DFT results

We ran HSE06 ΔSCF on r2SCAN geometries on the metal atom (of those within 4 Å) whose 1s level changes most at interstitial H (charge +1) in a-InGaZnO (In:Ga:Zn = 5:1:3) (remark: not checked against measurements; a learned potential made the glass; without the cell's charged background, about 0.2 eV higher per unit of positive charge; some sites aren't minima in HSE06; some sites include a lasting rearrangement of the glass) and found that its lowest shift in Zn 2p core-electron binding energy (ΔCEBE) among 8 zinc sites, measured from the zinc mean in the defect-free film is -0.20 eV and its Zn 2p BE shift vs. the defect-free film's Zn mean (highest of 8 sites occupied by Zn) is 0.28 eV.
We ran r2SCAN ΔSCF on a Zn atom (neighbours O at 1.98, 2.02, 2.02 and 2.49 Å; H at 1.71 Å; nearest metal Zn at 3.12 Å; 1.71 Å from the defect) at interstitial H (charge -1; as H on metal; nearest metals Zn at 1.7 Å, In at 1.9 Å, In at 2.8 Å, Zn at 2.8 Å and Zn at 2.9 Å) in indium zinc oxide (amorphous, 1 In per 5 Zn) (remark: not checked against measurements; a learned potential made the glass; usually not the lowest form at this charge; without the cell's charged background, about 0.2 eV higher per unit of positive charge) and found that its Zn 2p core-level binding energy shift relative to the Zn average in the defect-free film is -0.27 eV.
When a Zn atom (neighbours O at 1.98, 2.00, 2.08 and 2.14 Å; H at 1.87 Å; nearest metal In at 2.92 Å; 1.86 Å from the defect) at interstitial H (charge -1; as H on metal; nearest metals Zn at 1.9 Å, In at 1.9 Å, Zn at 2.1 Å, Zn at 2.2 Å and In at 3.4 Å) in amorphous In-Ga-Zn oxide (In:Ga:Zn = 2:1:3) is calculated with LAK ΔSCF on r2SCAN geometries (remark: not checked against measurements; a learned potential made the glass; usually not the lowest form at this charge; includes a lasting rearrangement of the glass; without the cell's charged background, about 0.2 eV higher per unit of positive charge), the Zn 2p core-level binding energy shift relative to the Zn average in the defect-free film is 0.03 eV.
We ran LAK ΔSCF on r2SCAN geometries on a metal with a share of the trapped electrons at interstitial H (charge -1; with two electrons trapped on metals) in gallium zinc oxide (amorphous, 5 Ga per 1 Zn) (remark: not checked against measurements; a learned potential made the glass; without the cell's charged background, about 0.2 eV higher per unit of positive charge; some sites may ionize in a larger cell; most sites include a lasting rearrangement of the glass) and found that its Zn 2p ⟨ΔEb⟩ over 9 Zn sites (zero at the mean Zn binding energy of the film without defects) is -0.13 eV, its lowest shift in Zn 2p core-electron binding energy (ΔCEBE) among 9 zinc sites, measured from the zinc mean in the defect-free film is -0.74 eV and its Zn 2p BE shift vs. the defect-free film's Zn mean (highest of 9 sites occupied by Zn) is 0.77 eV.
We ran PBEsol ΔSCF on HSE06 geometries on a Zn atom (bonded to 4 O at 1.94 to 2.22 Å and 1 Cl at 2.43 Å; bonded to the added Cl; 0.2 Å into the amorphous InGaZnO4 from the interface) at an O vacancy with added Cl (charge +1; 2.5 Å into the amorphous InGaZnO4 from the interface) in a stack of SiO2 on InGaZnO4 (both amorphous) (remark: atoms' shifts narrowly missed their lab check; one small model of the interface; includes a wider rearrangement of the stack) and found that its Zn 2p CLS vs. mean BE inside defect-free a-InGaZnO4 is 0.61 eV, its Zn 2p ΔBE (initial-state part, ref. mean BE inside a-InGaZnO4 without the defect) is 0.37 eV and its Zn 2p final-state shift, referenced to the mean peak position in the interior of the pristine amorphous InGaZnO4 is 0.24 eV.
We ran r2SCAN ΔSCF on a Zn atom (with a share of the trapped electrons; neighbours O at 1.88, 2.09 and 2.23 Å; nearest metal Ga at 2.34 Å; 1.87 Å from the defect) at an O vacancy (charge 0; the missing O was bonded to 2 Ga and 1 Zn; nearest metals Ga at 1.4 Å, Zn at 1.9 Å, Ga at 2.0 Å, Ga at 3.3 Å and Ga at 3.4 Å) in gallium zinc oxide (amorphous, 1 Ga per 1 Zn) (remark: not checked against measurements; a learned potential made the glass) and found that its Zn 2p core-level binding energy shift relative to the Zn average in the defect-free film is -0.37 eV.
When a Zn atom (with a share of the trapped electrons; neighbours O at 1.96, 2.02 and 2.06 Å; nearest metal Zn at 2.46 Å; 1.78 Å from the defect) at an O vacancy holding one H (charge -1; as H on metal; the missing O was bonded to 5 Zn; nearest metals Zn at 1.8 Å, Zn at 1.9 Å, Zn at 2.1 Å, Zn at 2.2 Å and Zn at 2.3 Å) in amorphous In-Zn oxide (In:Zn = 1:2) is calculated with HSE06 ΔSCF on r2SCAN geometries (remark: not checked against measurements; a learned potential made the glass; it may ionize in a larger cell; metals trap two of the electrons, and in HSE06 such forms are almost never as stable as charge +1; without the cell's charged background, about 0.2 eV higher per unit of positive charge), the Zn 2p core-level binding energy shift relative to the Zn average in the defect-free film is -0.31 eV.
When a Zn atom (neighbours O at 1.97, 1.99 and 2.05 Å; H at 1.64 Å; nearest metal Zn at 2.83 Å; 1.64 Å from the defect) at interstitial H (charge -1; as H on metal; nearest metals Zn at 1.6 Å, In at 2.0 Å, In at 3.3 Å, In at 3.3 Å and Zn at 3.4 Å) in a-InGaZnO (In:Ga:Zn = 5:1:6) is calculated with LAK ΔSCF on r2SCAN geometries (remark: not checked against measurements; a learned potential made the glass; usually not the lowest form at this charge; without the cell's charged background, about 0.2 eV higher per unit of positive charge), the Zn 2p core-level binding energy shift relative to the Zn average in the defect-free film is -0.32 eV.
When a Zn atom (with a share of the trapped electrons; neighbours O at 1.93, 2.00 and 2.20 Å; nearest metal In at 2.53 Å; 2.84 Å from the defect) at an O vacancy holding one H (charge -1; as H on metal; the missing O was bonded to 2 In and 2 Zn; nearest metals Zn at 2.1 Å, In at 2.2 Å, In at 2.3 Å, Zn at 2.8 Å and Zn at 3.0 Å) in indium zinc oxide (amorphous, 1 In per 3 Zn) is calculated with r2SCAN ΔSCF (remark: not checked against measurements; a learned potential made the glass; it may ionize in a larger cell; metals trap two of the electrons, and in HSE06 such forms are almost never as stable as charge +1; without the cell's charged background, about 0.2 eV higher per unit of positive charge), the Zn 2p core-level binding energy shift relative to the Zn average in the defect-free film is 0.21 eV.
We ran HSE06 ΔSCF on r2SCAN geometries on a Zn atom (neighbours O at 1.90, 1.94, 1.96 and 2.00 Å; nearest metal Ga at 2.88 Å) in a-InGaZnO (In:Ga:Zn = 1:4:1) (non-defective cell, melt-quench realization 6) (remark: not checked against measurements; a learned potential made the glass) and found that its Zn 2p core-level binding energy shift relative to the Zn average in the defect-free film is -0.07 eV.
We ran HSE06 ΔSCF on r2SCAN geometries on a Zn atom (neighbours O at 1.93, 1.95, 2.02 and 2.02 Å; nearest metal Zn at 2.77 Å) in a-InGaZnO (In:Ga:Zn = 1:3:6) (non-defective cell, melt-quench realization 7) (remark: not checked against measurements; a learned potential made the glass) and found that its Zn 2p core-level binding energy shift relative to the Zn average in the defect-free film is 0.15 eV.
We ran HSE06 ΔSCF on r2SCAN geometries on V_Zn–H_i in zinc-blende ZnS (charge -1, atom: Zn with 4 S at 2.27 to 2.38 Å, 3.7 Å from the defect) (remark: such values missed their lab check, which had only other elements) and found that its Zn 2p binding energy shift with respect to the pristine bulk is -0.59 eV.
We ran HSE06 ΔSCF on r2SCAN geometries on a Zn atom (neighbours O at 1.84, 1.87 and 1.96 Å; nearest metal Zn at 2.79 Å) in a-InGaZnO (In:Ga:Zn = 1:2:1) (non-defective cell, melt-quench realization 8) (remark: not checked against measurements; a learned potential made the glass) and found that its Zn 2p core-level binding energy shift relative to the Zn average in the defect-free film is 0.10 eV.
We ran HSE06 ΔSCF on r2SCAN geometries on a Zn atom (neighbours O at 1.85, 1.93 and 2.28 Å; H at 1.64 Å; nearest metal Zn at 2.63 Å; 1.64 Å from the defect) at an O vacancy holding one H (charge -1; as H on metal; the missing O was bonded to 1 In, 1 Ga and 2 Zn; nearest metals Zn at 1.8 Å, Zn at 1.9 Å, Ga at 2.1 Å, In at 2.4 Å and In at 3.4 Å) in a-InGaZnO (In:Ga:Zn = 2:3:1) (remark: not checked against measurements; a learned potential made the glass; metals trap two of the electrons, and in HSE06 such forms are almost never as stable as charge +1; without the cell's charged background, about 0.2 eV higher per unit of positive charge) and found that its Zn 2p core-level binding energy shift relative to the Zn average in the defect-free film is 0.27 eV.
We ran HSE06 ΔSCF on r2SCAN geometries on a Zn atom (neighbours O at 1.89, 1.92, 2.01 and 2.05 Å; nearest metal In at 2.87 Å) in amorphous In-Ga-Zn oxide (In:Ga:Zn = 2:1:2) (defect-free, quenched sample 6) (remark: not checked against measurements; a learned potential made the glass) and found that its Zn 2p core-level binding energy shift relative to the Zn average in the defect-free film is -0.02 eV.
When a Zn atom (with a share of the trapped electrons; neighbours O at 1.97, 2.05 and 2.12 Å; nearest metal In at 2.60 Å; 2.46 Å from the defect) at interstitial H (charge -1; as a hydroxyl; nearest metals Zn at 2.5 Å, Zn at 2.5 Å, Zn at 2.7 Å, Ga at 2.8 Å and In at 3.1 Å) in a-InGaZnO (In:Ga:Zn = 1:1:2) is calculated with LAK ΔSCF on r2SCAN geometries (remark: not checked against measurements; a learned potential made the glass; it may ionize in a larger cell; metals trap two of the electrons, and in HSE06 such forms are almost never as stable as charge +1; includes a lasting rearrangement of the glass; without the cell's charged background, about 0.2 eV higher per unit of positive charge), the Zn 2p core-level binding energy shift relative to the Zn average in the defect-free film is -0.57 eV.
When a Zn atom (bonded to 3 O at 1.95 to 2.10 Å and 2 F at 2.07 to 2.17 Å; bonded to the added F; 1.1 Å into the amorphous InGaZn4O7 from the interface) at an O vacancy with added 2 F (charge 0; 1.3 Å into the amorphous InGaZn4O7 from the interface) in a stack of HfO2 on InGaZn4O7 (both amorphous) is calculated with HSE06 ΔSCF (remark: atoms' shifts narrowly missed their lab check; one small model of the interface), the Zn 2p CLS vs. mean BE inside defect-free a-InGaZn4O7 is 0.30 eV.
We ran HSE06 ΔSCF on r2SCAN geometries on a Zn atom (neighbours O at 1.82, 1.90 and 1.92 Å; nearest metal In at 3.01 Å; 2.4 Å from the defect) at an O vacancy (charge +2; the missing O was bonded to 2 In and 1 Zn; nearest metals In at 2.3 Å, Zn at 2.4 Å, In at 2.6 Å, Zn at 2.9 Å and In at 3.1 Å) in amorphous In-Ga-Zn oxide (In:Ga:Zn = 4:1:1) (remark: not checked against measurements; a learned potential made the glass; without the cell's charged background, about 0.2 eV higher per unit of positive charge) and found that its Zn 2p core-level binding energy shift relative to the Zn average in the defect-free film is 0.64 eV.
When a Zn atom (bonded to 3 O at 1.97 to 2.15 Å and 1 Ga at 2.48 Å; 1.6 Å from the defect's centre; 1.3 Å into the amorphous In3GaZn2O8 from the interface) at an O vacancy (charge 0; 0.5 Å into the amorphous In3GaZn2O8 from the interface) in a stack of HfO2 on In3GaZn2O8 (both amorphous) is calculated with r2SCAN ΔSCF on HSE06 geometries (remark: atoms' shifts narrowly missed their lab check; one small model of the interface), the Zn 2p binding energy shift with respect to the same atom without the defect is 0.27 eV.